Calculated properties

## In$_{2}$CO (space group I-42d, tetragonal)
HISS results
calculated band gap: 1.34 eV